pristine iridium (111) substrate, C atom (in C6H14NSi; bonded to 3 H and C; one of 4 alike) of reacted SiH3(NiPr2) (split into C6H14NSi (on Ir) and 3 × H (on Ir)), adsorbate coverage of 0.98 per nm² by r2SCAN+rVV10 (remark: other products may be lower) => bond length C-H 1.09 Å, bond length C-C 1.53 Å, height above the adsorbate-free surface's top heavy atom 4.3 Å
clean RuAl(110) slab, C atom (bonded to 3 H and Si) of intact adsorbed SiMeCl3, adsorbate coverage of 1.00 per nm² by r2SCAN+rVV10 (remark: at best metastable, as a reacted form is lower) => bond length C-H 1.09 Å, bond length C-Si 1.83 Å, height above the adsorbate-free surface's top heavy atom 3.7 Å
pristine surface of amorphous InGaZnO4, C atom (bonded to H and 2 O) of intact adsorbed HCOOH, adsorbate coverage of 0.86 per nm² by r2SCAN+rVV10 (remark: one small patch, and a learned potential made the glass; at best metastable, as a reacted form is lower) => bond length C-H 1.09 Å, shortest bond length C-O 1.24 Å, longest bond length C-O 1.28 Å, height above the adsorbate-free surface's top heavy atom 1.0 Å
bare TiN(100), C atom (in CHO2; bonded to H and 2 O) of reacted HCOOH (split into CHO2 (on Ti) and H (on N)), coverage 0.86 per nm² by r2SCAN+rVV10 (remark: other products may be lower) => bond length C-H 1.10 Å, bond length C-O 1.26 Å, height above the adsorbate-free surface's top heavy atom 2.6 Å
Mo(110) slab with a p(2×1) array of O adatoms in threefold-coordinated hollows (½ monolayer), C atom (bonded to H, 2 C and Ru; one of 4 alike) of intact adsorbed tricarbonyl(1,3-cyclohexadiene)ruthenium, adsorbate coverage of 0.89 per nm² by r2SCAN+rVV10 (remark: at best metastable, as a reacted form is lower) => bond length C-H 1.08 Å, shortest bond length C-C 1.41 Å, longest bond length C-C 1.43 Å, bond length C-Ru 2.20 Å, height above the adsorbate-free surface's top heavy atom 2.8 Å
amorphous Al2O3 with 7.2 OH per nm², C atom (in C3H7Cl2Si; bonded to 3 H and C) of reacted Si(nPr)Cl3 (split into C3H7Cl2Si (on O) and Cl (with no bond to the surface)), coverage 0.90 per nm² by r2SCAN+rVV10 (remark: one small patch, and a learned potential made the glass; the surface is metastable, as it has a lower form; other products may be lower) => bond length C-H 1.09 Å, bond length C-C 1.52 Å, height above the adsorbate-free surface's top heavy atom 3.8 Å
bare Cu(111), C atom (bonded to 3 H and N) of intact adsorbed MeNH2, coverage 1.14 per nm² by r2SCAN+rVV10 => bond length C-H 1.09 Å, bond length C-N 1.48 Å, height above the adsorbate-free surface's top heavy atom 3.0 Å
distorted form of the adsorbate-free c-TaN(100) surface, C atom (bonded to 3 H and Si) of intact adsorbed SiMe2(NMe2)2, adsorbate coverage of 0.65 per nm² by r2SCAN+rVV10 (remark: the thin slab distorts; the surface is metastable, as it has a lower form; partly dissociated, with a bond stretched by over 18%) => bond length C-H 1.09 Å, bond length C-Si 1.89 Å, height above the adsorbate-free surface's top heavy atom 3.8 Å
amorphous SiO2 surface with OH at an areal density of 4.1 nm⁻², C atom (in a molecule with no bond to the surface; bonded to H and 2 C; one of 5 alike) of intact adsorbed PhSH, adsorbate coverage of 0.69 per nm² by r2SCAN+rVV10 (remark: one small patch, and a learned potential made the glass; the surface is metastable, as it has a lower form) => bond length C-H 1.08 Å, bond length C-C 1.39 Å, height above the adsorbate-free surface's top heavy atom -1.8 Å
hydroxylated (001) surface of anatase TiO2 with 4.7 terminal OH groups per nm², C atom (bonded to 3 H and C; 2.1 Å above the adsorbate-free surface's top heavy atom) of intact adsorbed iPrOH, adsorbate coverage of 0.78 per nm² by r2SCAN+rVV10 (remark: the real surface's full reconstruction is left out) => bond length C-H 1.09 Å, bond length C-C 1.51 Å
pristine rhodium (111) substrate, C atom (bonded to H, C and S, and to Rh of the surface; one of 2 alike) of intact adsorbed thiophene, adsorbate coverage of 1.01 per nm² by r2SCAN+rVV10 (remark: at best metastable, as a reacted form is lower) => bond length C-H 1.08 Å, bond length C-C 1.43 Å, bond length C-S 1.80 Å, bond length C-Rh (to the surface) 2.08 Å, height above the adsorbate-free surface's top heavy atom 2.2 Å
pristine (001) facet of C54-type TiSi2, C atom (bonded to H and 2 C, and to Ti of the surface) of intact adsorbed MgCp2, adsorbate coverage of 0.64 per nm² by r2SCAN+rVV10 (remark: the thin slab distorts; the surface is metastable, as it has a lower form; partly dissociated, with a bond stretched by over 18%) => bond length C-H 1.09 Å, bond length C-C 1.42 Å, bond length C-Ti (to the surface) 2.40 Å, height above the adsorbate-free surface's top heavy atom 2.5 Å